Simulation summary

BaCuFSe(100) surface (space group P4/nmm), 8.3 Å thick by DFT (PBEsol) → surface energy 0.4 J/m2
Mn3Pd12Sb (space group P4/mmm), neutral Mn vacancy (site 1 of 2), 32-atom cell, from the pure elements by MACE-MPA-0 (machine-learned potential) → formation energy 2.1 eV